Simulation summary

Crystal	Space group	System	Functional	V_Sn positron lifetime [ps]
MgSnI$_{4}$	P$\bar{3}$m1, trigonal	vacancy: Sn	r2SCAN, with the LDA for the positron, unrelaxed	310